Calculated properties

With WC, we obtain for Co₃Cr in Pm3̄m a density of states within about 0.2 eV of the Fermi energy of 1.465 states/eV per atom and an average Fermi velocity of 2.105 10⁵ m/s.